## amorphous InGaZnO4 of low density (5.53 g/cm³), O atom (bonded to 3 In and 1 Zn; 2.76 Å from the defect) at an O vacancy (charge 0; the missing O was bonded to 3 In; nearest metals In at 1.8 Å, In at 2.3 Å, In at 2.3 Å, Ga at 3.6 Å and Zn at 3.6 Å)
r2SCAN results
remark: such values missed their lab check; a learned potential made the glass
¹⁷O quadrupolar coupling constant C_Q: 3.23 MHz
electric field gradient asymmetry parameter: 0.45